Cl-terminated Si(110), reaction GeH4(g) + Cl* → GeH3* + HCl(g) (exchange with a surface group; the two bonds swap partners) at a surface Si atom, 1.25 nm² cell by r²SCAN+rVV10 (remark: includes the strain of a crowded layer) → length of the new Ge-Si bond in the product 2.45 Å